| crystal | system | theory | remark | lower limit of log_10[R_uptake(Ru(0001))/R_uptake(SiO₂)] at 150 °C | lower limit of log_10[R_uptake(Ru(0001))/R_uptake(SiO₂)] at 250 °C | lower limit of log_10[R_uptake(Ru(0001))/R_uptake(SiO₂)] at 350 °C | upper estimate of log10 of the uptake rate on Ru(0001) relative to SiO₂ at 150 °C | upper estimate of log10 of the uptake rate on Ru(0001) relative to SiO₂ at 250 °C | upper estimate of log10 of the uptake rate on Ru(0001) relative to SiO₂ at 350 °C |
|---|---|---|---|---|---|---|---|---|---|
| bare ruthenium(0001) versus amorphous SiO₂, OH coverage 4.1 nm⁻² | initial uptake of (1,3-cyclohexadiene)(p-cymene)ruthenium after the inhibitor bis(dimethylamino)dimethylsilane (100 Pa; a layer with a one-molecule gap in each cell wherever it stays), precursor at 10 Pa | transition-state theory on optB88-vdW//r²SCAN+rVV10 (no better than guessing on published processes) | r2SCAN+rVV10 missed its lab check on sticking probabilities; first steps on ideal surfaces, not a film's selectivity; one patch of a glass that a learned potential made; the limits are for a further step that takes 1 s or no time; the slab has a lower form; this approach missed its lab check on selectivity; uptake on Ru(0001) is rough; uptake on SiO2 is rough | -1.1 | -0.7 | -0.4 | 13.5 | 10.5 | 11.2 |